Computed values

1. AgCuFeCrO4 (Pmm2, no. 25): r²SCAN+U formation enthalpy -1.44 eV per atom
2. Ta2FeAl3 (P63/mmc): r²SCAN magnetisation μ_0M computed with the r²SCAN functional 0.00 T
3. CaRu2O4 (P2_1/c, no. 14), treated as non-magnetic: r²SCAN computed minimum vertical gap between the valence and conduction bands 0.29 eV
4. MgAl2O4 (R3m, no. 160): r²SCAN formation enthalpy -3.08 eV per atom; vs experimental value: MgAl2O4 (Fd-3m): formation enthalpy = -2299.1 kJ/mol (298.15 K, oxide melt solution calorimetry)